First-principles data

Task: estimate the ωB97M-V/SMD//B3LYP-D4 result for the intermediate in the aqueous cleavage of the Si-Br bond of Si(SiH3)3-Br (a cluster model of silicon after a halogen's etch) by water (1 further explicit water, in pure water, associative path; at this point: adduct).
Answer: Wiberg bond index (WBI) for the Si-Br bond to the departing group 0.40, q_IAO(central Si) 0.28 e, q_IAO(leaving Br) -0.60 e and WBI of the newly formed Si–O bond 0.36